G0W0@r2SCAN gives BaIn2P2 (P6_3/mmc) a hole complexity factor (G0W0) of 1.5, a G0W0 hole effective mass along the lightest direction of 0.08 m₀, a maximum directional hole effective mass (G₀W₀) of 0.43 m₀, an assured p-type complexity factor calculated with G0W0 of 1.5 and an assured G0W0 hole DOS effective mass of 0.23 m₀.
G0W0@r2SCAN predicts that Ag3InGa2Se6 (I-4) has a hole complexity factor (G0W0) of 1.0, a G0W0 hole effective mass along the lightest direction of 0.39 m₀, a maximum directional hole effective mass (G₀W₀) of 0.79 m₀, an assured p-type complexity factor calculated with G0W0 of 1.0 and an assured G0W0 hole DOS effective mass of 0.60 m₀.
G0W0@r2SCAN gives Ba2MgO3 (C2/c) a hole complexity factor (G0W0) of 1.5, a G0W0 hole effective mass along the lightest direction of 2.23 m₀, a maximum directional hole effective mass (G₀W₀) of 7.51 m₀, an assured p-type complexity factor calculated with G0W0 of 1.4 and an assured G0W0 hole DOS effective mass of 3.37 m₀.
G0W0@r2SCAN gives KInTe2 (I4/mcm) a hole complexity factor (G0W0) of 3.1, a G0W0 hole effective mass along the lightest direction of 1.04 m₀, a maximum directional hole effective mass (G₀W₀) of 1.04 m₀, an assured p-type complexity factor calculated with G0W0 of 3.1 and an assured G0W0 hole DOS effective mass of 2.23 m₀.
G0W0@r2SCAN predicts that zinc-blende GaN (F-43m) has a hole complexity factor (G0W0) of 3.9, a G0W0 hole effective mass along the lightest direction of 0.94 m₀, a maximum directional hole effective mass (G₀W₀) of 0.94 m₀, an assured p-type complexity factor calculated with G0W0 of 3.9 and an assured G0W0 hole DOS effective mass of 2.33 m₀.
G0W0@r2SCAN gives Bi2TiO5 (Cmc2_1) a hole complexity factor (G0W0) of 1.0, a G0W0 hole effective mass along the lightest direction of 1.09 m₀, a maximum directional hole effective mass (G₀W₀) of 6.99 m₀, an assured p-type complexity factor calculated with G0W0 of 1.0 and an assured G0W0 hole DOS effective mass of 1.74 m₀.
G0W0@r2SCAN predicts that CaSbO2Cl (Cmcm) has a hole complexity factor (G0W0) of 9.1, a G0W0 hole effective mass along the lightest direction of 0.78 m₀, an assured p-type complexity factor calculated with G0W0 of 9.1 and an assured G0W0 hole DOS effective mass of 8.64 m₀.
G0W0@r2SCAN predicts that Ca3Ga3TaSi2O14 (CTGS) (P321) has a hole complexity factor (G0W0) of 3.3, a maximum directional hole effective mass (G₀W₀) of 19.52 m₀, an assured p-type complexity factor calculated with G0W0 of 3.3 and an assured G0W0 hole DOS effective mass of 4.41 m₀.
G0W0@r2SCAN predicts that CaGa2P2 (P63/mmc) has a hole complexity factor (G0W0) of 1.4, a G0W0 hole effective mass along the lightest direction of 0.10 m₀, a maximum directional hole effective mass (G₀W₀) of 0.47 m₀, an assured p-type complexity factor calculated with G0W0 of 1.4 and an assured G0W0 hole DOS effective mass of 0.27 m₀.
G0W0@r2SCAN predicts that Li2HgSnSe4 (I-42m) has a hole complexity factor (G0W0) of 0.9, a G0W0 hole effective mass along the lightest direction of 0.85 m₀, a maximum directional hole effective mass (G₀W₀) of 1.19 m₀, an assured p-type complexity factor calculated with G0W0 of 0.9 and an assured G0W0 hole DOS effective mass of 0.90 m₀.
G0W0@r2SCAN gives wurtzite magnesium telluride a hole complexity factor (G0W0) of 1.0, a G0W0 hole effective mass along the lightest direction of 0.65 m₀, a maximum directional hole effective mass (G₀W₀) of 1.23 m₀, an assured p-type complexity factor calculated with G0W0 of 1.0 and an assured G0W0 hole DOS effective mass of 0.95 m₀.
G0W0@r2SCAN gives SrZn2P2 (P-3m1) a hole complexity factor (G0W0) of 1.2, a G0W0 hole effective mass along the lightest direction of 0.37 m₀, a maximum directional hole effective mass (G₀W₀) of 0.72 m₀, an assured p-type complexity factor calculated with G0W0 of 1.2 and an assured G0W0 hole DOS effective mass of 0.51 m₀.
G0W0@r2SCAN predicts that Mg2SnSiN4 (I-42m) has a hole complexity factor (G0W0) of 4.1, a G0W0 hole effective mass along the lightest direction of 1.04 m₀, an assured p-type complexity factor calculated with G0W0 of 4.1 and an assured G0W0 hole DOS effective mass of 3.98 m₀.
G0W0@r2SCAN predicts that MgO (magnesium oxide) (Fm-3m) has a hole complexity factor (G0W0) of 2.0, a G0W0 hole effective mass along the lightest direction of 2.26 m₀, a maximum directional hole effective mass (G₀W₀) of 2.26 m₀, an assured p-type complexity factor calculated with G0W0 of 2.0 and an assured G0W0 hole DOS effective mass of 3.54 m₀.
G0W0@r2SCAN predicts that Ga2SbP (I-42d) has a hole complexity factor (G0W0) of 0.9, a G0W0 hole effective mass along the lightest direction of 0.31 m₀, a maximum directional hole effective mass (G₀W₀) of 0.45 m₀, an assured p-type complexity factor calculated with G0W0 of 0.9 and an assured G0W0 hole DOS effective mass of 0.37 m₀.
G0W0@r2SCAN gives rhombohedral perovskite lanthanum gallate a hole complexity factor (G0W0) of 12.1, a G0W0 hole effective mass along the lightest direction of 0.85 m₀, a maximum directional hole effective mass (G₀W₀) of 1.90 m₀, an assured p-type complexity factor calculated with G0W0 of 12.1 and an assured G0W0 hole DOS effective mass of 7.07 m₀.
G0W0@r2SCAN gives Pb2SeS (R-3m) a hole complexity factor (G0W0) of 1.7, a G0W0 hole effective mass along the lightest direction of 0.09 m₀, a maximum directional hole effective mass (G₀W₀) of 0.12 m₀, an assured p-type complexity factor calculated with G0W0 of 0.9 and an assured G0W0 hole DOS effective mass of 0.09 m₀.
G0W0@r2SCAN predicts that Al5As3S3 (Pmm2) has a hole complexity factor (G0W0) of 4.4, a G0W0 hole effective mass along the lightest direction of 0.16 m₀, an assured p-type complexity factor calculated with G0W0 of 4.4 and an assured G0W0 hole DOS effective mass of 1.05 m₀.
G0W0@r2SCAN gives TlLaO3 (P2_1/m) a hole complexity factor (G0W0) of 4.7, a G0W0 hole effective mass along the lightest direction of 1.62 m₀, a maximum directional hole effective mass (G₀W₀) of 14.83 m₀, an assured p-type complexity factor calculated with G0W0 of 3.9 and an assured G0W0 hole DOS effective mass of 4.79 m₀.
G0W0@r2SCAN gives BeAl2SiN4 (I-42m) a hole complexity factor (G0W0) of 13.4, a G0W0 hole effective mass along the lightest direction of 1.21 m₀, a maximum directional hole effective mass (G₀W₀) of 1.22 m₀, an assured p-type complexity factor calculated with G0W0 of 8.0 and an assured G0W0 hole DOS effective mass of 4.90 m₀.
G0W0@r2SCAN predicts that zinc-blende aluminum arsenide (F-43m) has a hole complexity factor (G0W0) of 2.2, a G0W0 hole effective mass along the lightest direction of 0.58 m₀, a maximum directional hole effective mass (G₀W₀) of 0.58 m₀, an assured p-type complexity factor calculated with G0W0 of 2.2 and an assured G0W0 hole DOS effective mass of 0.99 m₀.
G0W0@r2SCAN predicts that NaInTe2 (I4/mcm) has a hole complexity factor (G0W0) of 3.4, a G0W0 hole effective mass along the lightest direction of 0.53 m₀, a maximum directional hole effective mass (G₀W₀) of 0.73 m₀, an assured p-type complexity factor calculated with G0W0 of 3.4 and an assured G0W0 hole DOS effective mass of 1.32 m₀.
G0W0@r2SCAN gives CdSbSe2Cl (C2/m) a hole complexity factor (G0W0) of 3.6, a G0W0 hole effective mass along the lightest direction of 0.50 m₀, a maximum directional hole effective mass (G₀W₀) of 6.54 m₀, an assured p-type complexity factor calculated with G0W0 of 2.1 and an assured G0W0 hole DOS effective mass of 1.48 m₀.